Calculated properties

MoSi2 (C11b), (112)[1-10] symmetric tilt GB, Cu on Mo site, replacing Mo at the most open boundary site, coverage of one solute atom per 0.82 nm²; r2SCAN meta-GGA (remark: not checked against measurements); segregation energy from a substitutional site in bulk MoSi2 (negative if bound): -0.25 eV
copper substituted on an Si site at the coincidence interface of tetragonal MoSi2(110) with Si-terminated 3C-polytype SiC(111), areal solute density 1/0.71 nm⁻², commensurate 4:9 surface cells, θ = 0.1°, ε(SiC) = -2%, -2.3%; DFT (PBEsol) (remark: not checked against measurements; an idealized interface, with no sites tried inside the SiC); segregation energy from a substitutional site in bulk MoSi2 (negative if bound) (most stable site): -0.19 eV